Within DFT-PBEsol, YCoIn5 in P4/mmm (+2.4% uniaxial strain along [001]) is found to have an optical reflectance for 589 nm light of 65.33 %, a refractive index n (λ = 589 nm) of 3.777, a k (589 nm) of 4.556, a refractive index n (λ = 193 nm) of 0.748 and a k (193 nm) of 2.272.
Within DFT-r2SCAN, B1 Co1 in Pnma, No. 62 ((100) plane strained biaxially by +1.5%, remaining dimensions unchanged) is found to have an optical reflectance for 589 nm light of 60.03 %, a refractive index n (λ = 589 nm) of 2.995, a k (589 nm) of 3.744, a refractive index n (λ = 193 nm) of 2.142 and a k (193 nm) of 1.918.
Within HSE06+BSE, ZnSc2SnO6 in R3 (on the lattice of ZnIn2SnO6) is found to have an optical reflectance for 589 nm light of 13.09 %.
Within DFT-r2SCAN, As3 Bi4 Ga8 Sb1 in P3m1, No. 156 is found to have an optical reflectance for 589 nm light of 43.22 %, a refractive index n (λ = 589 nm) of 4.497, a k (589 nm) of 1.208, a refractive index n (λ = 193 nm) of 1.012 and a k (193 nm) of 2.324.
Within DFT-r2SCAN, Ga1 Pu1 Sn1 in P6/mmm, No. 191 is found to have an optical reflectance for 589 nm light of 60.21 %, a refractive index n (λ = 589 nm) of 3.851, a k (589 nm) of 3.896, a refractive index n (λ = 193 nm) of 0.984 and a k (193 nm) of 2.366.
B4 Nb1 Ti2 in Immm, No. 71 was studied in MS0, where its optical reflectance for 589 nm light equals 51.45 %, its refractive index n (λ = 589 nm) equals 3.332, its k (589 nm) equals 2.948, its refractive index n (λ = 193 nm) equals 2.176 and its k (193 nm) equals 2.219.
Al2 Ge1 O6 Zn1 in P$\bar{3}$m1, No. 164 was studied in r²SCAN+D3(BJ), where its optical reflectance for 589 nm light equals 7.710 %, its refractive index n (λ = 589 nm) equals 1.768, its k (589 nm) equals 0.023, its refractive index n (λ = 193 nm) equals 2.068 and its k (193 nm) equals 0.346.
Within AM05, Ag5 V2 in I4/mmm, No. 139 (lattice parameters set to Ti$_2$Ag$_5$ values) is found to have an optical reflectance for 589 nm light of 65.11 %, a refractive index n (λ = 589 nm) of 2.215, a k (589 nm) of 3.881, a refractive index n (λ = 193 nm) of 0.892 and a k (193 nm) of 1.642.
Mo2RuCo3 in R-3m was studied in DFT-r2SCAN (remark: doubtful: the cells may be in different spin or electronic states, so their differences needn't come from the stated change), where its optical reflectance for 589 nm light equals 65.23 %, its refractive index n (λ = 589 nm) equals 3.530 and its k (589 nm) equals 4.482.
Within DFT-r2SCAN, B3 C1 Ti4 in Pm$\bar{3}$m, No. 221 is found to have an optical reflectance for 589 nm light of 45.77 %, a refractive index n (λ = 589 nm) of 2.034, a k (589 nm) of 2.408, a refractive index n (λ = 193 nm) of 1.988 and a k (193 nm) of 2.444.
ZnAl2O4 in I41/amd (on the lattice of ZnV2O4) was studied in HSE06+BSE, where its optical reflectance for 589 nm light equals 8.862 % and its refractive index n (λ = 589 nm) equals 1.848. As measured, unstrained ZnAl2O4 (gahnite, Fd-3m) has a refractive index of 1.8 (at 589 nm).
Within TM, Fe2 Si1 in P$\bar{6}$2m, No. 189 is found to have an optical reflectance for 589 nm light of 57.90 %, a refractive index n (λ = 589 nm) of 2.900, a k (589 nm) of 3.513, a refractive index n (λ = 193 nm) of 2.014 and a k (193 nm) of 2.159.
Within DFT-PBEsol, As2 Cd1 Pb1 in Ama2, No. 40 (lattice parameters set to CdSnAs$_2$ values) is found to have an optical reflectance for 589 nm light of 36.73 %, a refractive index n (λ = 589 nm) of 3.203, a k (589 nm) of 1.608, a refractive index n (λ = 193 nm) of 1.009 and a k (193 nm) of 2.228.
Within OFR2, YLu2Au3 in P4/mmm is found to have an optical reflectance for 589 nm light of 51.61 %, a refractive index n (λ = 589 nm) of 1.339, a refractive index n (λ = 193 nm) of 1.783 and a k (193 nm) of 2.055.
Within DFT-r2SCAN, TaMo2Si2C5 in P3m1 is found to have an optical reflectance for 589 nm light of 42.95 %, a refractive index n (λ = 589 nm) of 2.957, a refractive index n (λ = 193 nm) of 2.011 and a k (193 nm) of 1.761.
Within DFT-PBEsol, C40 TaSi2 in P6422 is found to have an optical reflectance for 589 nm light of 50.50 %, a refractive index n (λ = 589 nm) of 5.032, a k (589 nm) of 2.068, a refractive index n (λ = 193 nm) of 1.924 and a k (193 nm) of 3.426. Experiment gives it a refractive index of 3.607.
Within DFT-r2SCAN, Hf2 In1 V1 in P4/mmm, No. 123 is found to have an optical reflectance for 589 nm light of 48.37 %, a refractive index n (λ = 589 nm) of 4.118, a k (589 nm) of 2.390, a refractive index n (λ = 193 nm) of 1.080 and a k (193 nm) of 2.092.
Cd1 Hg3 Mg1 Se5 in Imm2, No. 44 was studied in DFT-PBEsol, where its optical reflectance for 589 nm light equals 32.40 %, its refractive index n (λ = 589 nm) equals 3.316, its k (589 nm) equals 0.997, its refractive index n (λ = 193 nm) equals 2.190 and its k (193 nm) equals 1.637.
Within OFR2, Al6 Mo1 W2 in C222, No. 21 is found to have an optical reflectance for 589 nm light of 45.53 %, a refractive index n (λ = 589 nm) of 2.179, a k (589 nm) of 2.428, a refractive index n (λ = 193 nm) of 2.037 and a k (193 nm) of 3.216.
Within WC, Ta2 Zn1 in Fmmm, No. 69 (uniaxial [010] strain of +2%) is found to have an optical reflectance for 589 nm light of 54.37 %, a refractive index n (λ = 589 nm) of 3.100, a k (589 nm) of 3.219, a refractive index n (λ = 193 nm) of 1.377 and a k (193 nm) of 2.518.
Ag1 Al1 Mg3 Pt1 Y3 in P$\bar{6}$, No. 174 was studied in DFT-PBEsol, where its optical reflectance for 589 nm light equals 61.14 %, its refractive index n (λ = 589 nm) equals 2.270, its k (589 nm) equals 3.560, its refractive index n (λ = 193 nm) equals 0.925 and its k (193 nm) equals 1.937.
Bi1 Pd5 Zn1 in P4/mmm, No. 123 ((001) in-plane biaxial strain of +2%) was studied in DFT-PBEsol, where its optical reflectance for 589 nm light equals 65.22 %, its refractive index n (λ = 589 nm) equals 2.477, its k (589 nm) equals 4.050, its refractive index n (λ = 193 nm) equals 1.250 and its k (193 nm) equals 1.606.
Cu2 Pd3 Sr1 in P6/mmm, No. 191 (lattice parameters set to SrPd$_3$Au$_2$ values) was studied in DFT-r2SCAN, where its optical reflectance for 589 nm light equals 59.03 %, its refractive index n (λ = 589 nm) equals 2.499, its k (589 nm) equals 3.487, its refractive index n (λ = 193 nm) equals 0.948 and its k (193 nm) equals 1.319.
Within LAK, Mo3Al2 in P4/mbm is found to have an optical reflectance for 589 nm light of 44.67 %, a refractive index n (λ = 589 nm) of 3.503, a k (589 nm) of 2.246, a refractive index n (λ = 193 nm) of 1.395 and a k (193 nm) of 1.781.